RuO(NO3)2 (Immm)
functional: r2SCAN+rVV10
largest local moment: 0.58 Bohr magnetons
magnetization: 0.00 T
energetic preference for ferromagnetism over the lowest-lying alternative ordering: -50 meV per magnetic atom

orthorhombic HgNaAs (Pnma, No. 62), (0 1 0) face
functional: r²SCAN
γ_surf: 0.31 J/m^2

rhombohedral W₂Ti₂C₃ (R-3m, No. 166)
functional: r²SCAN
bulk elastic modulus: 300 GPa

Pt2FeGa (I4/mmm)
functional: r²SCAN
largest local moment: 3.23 Bohr magnetons
magnetization: 0.71 T
absolute spin polarisation at the Fermi level: 35 %
energetic preference for ferromagnetism over the lowest-lying alternative ordering: 33 meV per magnetic atom

ScC3Bi4 (P3m1)
functional: r2SCAN+rVV10
magnetic moment: 0.00 Bohr magnetons per atom

hexagonal Ga₂Fe₃Hf₃Ge (P-62m, No. 189), double counting: fixed, bands: pbesol, kelvin: 600
functional: PBEsol+DMFT at 600 K with a fixed double counting, paramagnetic
energy gap from paramagnetic DMFT: 0.0 eV
m*/m_DFT from DMFT: 2.30
Sommerfeld parameter γ per f.u. in dynamical mean-field theory (DMFT): 39.9 mJ/(mol K²)
maximum single-axis long-lived local moment of the paramagnetic phase from DMFT: 0.93 Bohr magnetons
largest DMFT instantaneous on-site magnetic moment (z component): 1.98 Bohr magnetons

monoclinic Sc₃CuO₆ (P2/c, No. 13)
functional: r²SCAN
density: 4.50 g cm⁻³
signed distance to the hull of all other phases (positive above): 71 meV per atom
crystal binding energy relative to isolated atoms: 6.28 eV/atom

orthorhombic AlCoMg (Imma, No. 74)
functional: PBEsol
remark: the magnetic order is undecided
magnetic moment: 0.00 Bohr magnetons per atom

rhombohedral Rh₃La₄Se (R-3m, No. 166)
functional: r²SCAN
density: 7.37 g cm⁻³
N(EF): 0.358 per eV per atom

orthorhombic TeO₃ (Fddd, No. 70)
functional: r²SCAN
density: 5.20 g cm⁻³
signed distance to the hull of all other phases (positive above): 53 meV per atom
crystal binding energy relative to isolated atoms: 3.58 eV/atom
measured: TeO3 (R-3c): density = 5.07 g/cm³

tetragonal PaFeO₄ (I4₁/amd, No. 141)
functional: r²SCAN
shear modulus: 55 GPa
tensile modulus: 151 GPa

monoclinic Ni₃NaO₆ (C2/m, No. 12)
functional: r2SCAN+U+rVV10
remark: the magnetic order is undecided
magnetic moment: 0.10 Bohr magnetons per atom

hexagonal WBeN₂ (P6₃mc, No. 186)
functional: AFQMC on the volume (with the RPA's size correction and r2SCAN's curve)
auxiliary-field QMC bulk modulus B: 292 GPa
AFQMC equilibrium volume: 8.80 Å^3/atom

Ta(BF4)F4 (I-42m)
functional: r2SCAN+rVV10
calculated band-gap energy: 5.69 eV

VInO₄-V
functional: r2SCANh
calculated min. direct gap: 2.83 eV
density: 5.85 g cm⁻³
signed distance to the hull of all other phases (positive above): 65 meV per atom
measured: VInO4 (phase not stated): density = 4.61 g/cm³ (crystalline phase)

tetragonal PdNiF₄ (P4/mmm, No. 123)
functional: r2SCAN+U
formation energy from the elements: -1.65 eV/atom